First-principles data

We ran optB88-vdW//rev-vdW-DF2 on the reaction Rh(acac)(cod)* + H* → Rh(cod)* + Hacac* on Rh(100) (Hacac: acetylacetone (enol), acac: acetylacetonate, cod: 1,5-cyclooctadiene) (remark: the same calculation in rev-vdW-DF2 missed its lab check; the saddle is only one stage's, and another may be higher; DFT didn't follow the whole path) and found that its Ea relative to separately adsorbed reactants is 0.90 eV. When the elementary step Mo(CH₂CHCH₂)₄* + H* ⟶ Mo(CH₂CHCH₂)₃* + CH₃CHCH₂* on H-precovered Mo(110) at 11.4 H per nm² (lateral cell area: 1.75 nm²) is calculated with r2SCAN+rVV10//rev-vdW-DF2 (remark: the same calculation in rev-vdW-DF2 missed its lab check on clean surfaces' barriers; the barrier may be too high, as the path starts above the reactants' lowest state; an earlier saddle may be higher), the Ea relative to separately adsorbed reactants is 2.54 eV. When the reaction Ir(CH2CHCH2)(CO)3* + O* → Ir(CO)3* + CH2CH(CH2)O* on Ir(111) precovered with 7.4 O per nm² (1.61 nm² cell) is calculated with optB88-vdW//rev-vdW-DF2 (remark: the same calculation in rev-vdW-DF2 missed its lab check on clean surfaces' barriers; a ligand is bound by another atom than usual; an adsorbed state may be short-lived; the barrier may be far too high, as the path may not begin at the reactant's lowest pose; a lower path, on which other bonds change too, may exist; the barrier may be too low, as DFT didn't follow the whole path; a lower path may have been missed), the Ea relative to separately adsorbed reactants is 2.93 eV. When the reaction Al(CH3)2Cl* + NiCl2* → Al(CH3)2Cl2* + NiCl* on Al/Ni-terminated NiAl(110) is calculated with RPBE//rev-vdW-DF2 (remark: further bonds break past the saddle), the Ea relative to separately adsorbed reactants is 0.38 eV. We ran r2SCAN+rVV10//rev-vdW-DF2 on BH₃* + F* -> BH₂* + HF* on Pt (111) (remark: the same calculation in rev-vdW-DF2 missed its lab check; only an estimate, as no saddle converged; the top lies below the separated reactants or products) and found that its Ea relative to separately adsorbed reactants is -0.01 eV. We ran optB88-vdW//rev-vdW-DF2 on the elementary step Al(N(CH₃)₂)2* + Ti(CH₃)Cl₃* → Al(N(CH₃)₂)2Cl* + Ti(CH₃)Cl₂* over Al₃Ti(110) with Al termination (remark: the same calculation in rev-vdW-DF2 missed its lab check) and found that its Ea relative to separately adsorbed reactants is 0.57 eV.